bare Ge(100) slab with p(2×2) dimer buckling, surface Ge atom (bonded to 3 Ge, and to Cl of the adsorbate; 0.6 Å below the adsorbate-free surface's top heavy atom) beside intact adsorbed AlMe2Cl, 0.78 nm⁻² coverage by HSE06 ΔSCF on r2SCAN+rVV10 geometries (remark: its lab check passed, but had no case like this; a 3p hole stands in for the 3d one; at best metastable, as a reacted form is lower) → Ge 3d5/2 binding energy (referenced to the vacuum level of the adsorbate-free surface, calibrated to one measured line) 34.24 eV, Ge 3d5/2 chemical shift referenced to the substrate's own Ge 3d5/2 line 0.42 eV